DFT results

Task: estimate the r²SCAN+rVV10, for the best-conducting or the mean polarisation result for rhombohedral RbAuC4 (R-3m, no. 166).
Answer: lowest plasmon energy ħω_p (highest-conductivity or averaged polarization) 1.59 eV

Q: What does r²SCAN+rVV10, for the best-conducting or the mean polarisation give for Ti2PbC MAX phase?
A: The lowest plasmon energy ħω_p (highest-conductivity or averaged polarization) is 15.70 eV.

Q: What does r²SCAN+rVV10, for the best-conducting or the mean polarisation give for trigonal Mg2Ga2N (P-3m1, no. 164)?
A: The lowest plasmon energy ħω_p (highest-conductivity or averaged polarization) is 12.88 eV.

Task: estimate the r²SCAN, for the best-conducting or the mean polarisation result for SrTlIn (P63mc) (wavelength: 275, thickness: 10).
Answer: lowest plasmon energy ħω_p (highest-conductivity or averaged polarization) 10.14 eV

Q: What does PBEsol, for the best-conducting or the mean polarisation give for trigonal TiNbCCl2 (P3m1, no. 156) (wavelength: 633, thickness: 10)?
A: The lowest plasmon energy ħω_p (highest-conductivity or averaged polarization) is 22.00 eV.

Q: What does r²SCAN, for the best-conducting or the mean polarisation give for orthorhombic KBi (Imma, no. 74) (remark: above a zero of ε1 at 0.63 eV that is too damped to count)?
A: The lowest plasmon energy ħω_p (highest-conductivity or averaged polarization) is 3.66 eV.

Q: What does r²SCAN, for the best-conducting or the mean polarisation give for CsCl-type CuBe?
A: The lowest plasmon energy ħω_p (highest-conductivity or averaged polarization) is 3.24 eV.

Task: estimate the r²SCAN, for the best-conducting or the mean polarisation result for Sr3CaTl2N2 (Amm2) (wavelength: 830, thickness: 10).
Answer: lowest plasmon energy ħω_p (highest-conductivity or averaged polarization) 10.30 eV

Task: estimate the r²SCAN+rVV10, for the best-conducting or the mean polarisation result for hexagonal LuCuAl (P-62m, no. 189).
Answer: lowest plasmon energy ħω_p (highest-conductivity or averaged polarization) 15.09 eV

Q: What does r²SCAN, for the best-conducting or the mean polarisation give for triclinic AuSb8 (P-1, no. 2) (wavelength: 633, thickness: 10)?
A: The lowest plasmon energy ħω_p (highest-conductivity or averaged polarization) is 15.61 eV.

Q: What does r²SCAN, for the best-conducting or the mean polarisation give for tetragonal CsAgCl3 (I4/mmm, no. 139)?
A: The lowest plasmon energy ħω_p (highest-conductivity or averaged polarization) is 2.18 eV.

Task: estimate the r²SCAN+rVV10, for the best-conducting or the mean polarisation result for orthorhombic Ac2NiPo6 (Amm2, no. 38) (remark: above a zero of ε1 at 3.44 eV that is too damped to count).
Answer: lowest plasmon energy ħω_p (highest-conductivity or averaged polarization) 12.75 eV